* Ta7Si [I4/mmm]: AM05 calculated band gap 0.0 eV
* Cu₂ZnZr(110) surface [Fm-3m, cubic], t_film = 8.7 Å: HSE06 calculated band gap 0.0 eV